Computed values

HSE06 gives N_O with added H near the a-SiO2/a-InGaZnO4 interface (6.5 Å into the amorphous InGaZnO4 from interface 1) (remark: one site in one model; not checked against measurements) an E_b (positive if bound) vs. interstitial H 6.0 Å into amorphous InGaZnO4, E_F at the conduction band minimum of amorphous InGaZnO4 of 0.68 eV.